First-principles data

Task: estimate the DFT (PBEsol) result for In4SbAs2P [P-42m].
Answer: ΔEf -0.14 eV per atom

Q: What does DFT (PBE) give for Al3CaCrZn6 [P63/mmc]?
A: The ΔEf is -0.05 eV per atom.

Q: What does DFT (PBE) give for CdMgSe2Te2Zn2 [Cmm2]?
A: The ΔEf is -0.66 eV per atom.

Q: What does optB88-vdW give for AsGaLa2Pd2 [Imm2]?
A: The ΔEf is -1.02 eV per atom.

Q: What does PBE+U give for Cu2F7NaNi [C2/c]?
A: The ΔEf is -2.17 eV per atom.

Q: What does vdW-DF-cx give for Hg5S4Se [Cm] (remark: doubtful: it includes the strain energy of another functional's geometry)?
A: The ΔEf is -0.16 eV per atom.

Q: What does DFT (PBE) give for InGaPAs [P3m1]?
A: The ΔEf is -0.28 eV per atom.

Q: What does PET-MAD-S 1.6 (machine-learned potential) give for MgRuP2 [R3m]?
A: The ΔEf is -0.22 eV per atom.